DFT results

Ti5Co6Ni [Immm], (001) surface, 11.8 Å film by PET-OMat-S (machine-learned potential) → E_surf 2.1 J/m2
ScIn4AlN6 [C2], neutral In vacancy (site 3 of 4), 36-atom cell by r2SCAN → computed largest energy gap near the Fermi level 0.528 eV, computed E_LUMO − E_HOMO 0.528 eV
Pd3Mo [R-3m, rhombohedral], (11-20) surface plane, film thickness 5.5 Å by vdW-DF-cx → WF 4.7 eV
MnMgP [P4/nmm, tetragonal], (100) surface plane, film thickness 3.7 Å by r2SCAN → magnetization M 1.3 μB/atom
Zr2TiGeO8 [I-4], Sb substituting for Ge, 1 in 4 by LDA (remark: doubtful: it includes the strain energy of another functional's geometry) → substitution energy E_sub 2.7 eV
Al5Cu3NiCo [P4mm, tetragonal], Al_Co[0], calculated in a cell of 40 atoms by r2SCAN → DOS near EF (about ±0.4 eV) 0.208 states/eV per atom, spin polarization near the Fermi level -5.96 %, net spin magnetisation per cell 1.514 μB, largest local magnetic moment (spin contribution) 0.866 μB
GaIr2Ti [I4/mmm, tetragonal], (100) surface plane, film thickness 4.1 Å by PBEsol → DOS near EF (about ±0.2 eV) 0.502 states/eV per atom
SnMgK2Te4 [I-42m, tetragonal], Ca_K, 1/8 substitution by r2SCAN → unit-cell parameter a 8.590 angstrom, cell parameter along the c axis 7.351 angstrom, average distance from the impurity site to the 10 nearest atoms 3.587 angstrom, relative change in volume per atom -2.921 %